Calculated properties

| Formula | Space group | Case | Theory | Remark | Energy of formation [eV] |
|---|---|---|---|---|---|
| CaGa2 | P63/mmc, hexagonal | neutral calcium vacancy (VCa), 24-atom cell, Ga-rich | PET-OMat-S (machine-learned potential) | - | 0.41 |
| WRh3 | P63/mmc, hexagonal | neutral tungsten vacancy (VW), under +1% of biaxial strain in the (0001) plane, 24-atom cell, Rh-rich | PET-MAD-S 1.6 (machine-learned potential) | - | 1.74 |
| magnesium chromite | I41/amd, tetragonal | neutral chromium vacancy (VCr), 28-atom cell, from the pure elements | r2SCAN | doubtful | 6.79 |
| CdZnTe2 | R3m, rhombohedral | neutral tellurium vacancy (VTe) (next to 1 Cd and 3 Zn), 28-atom cell, from the pure elements | PBE+D3(BJ) | doubtful: it includes the strain energy of another functional's geometry | 3.02 |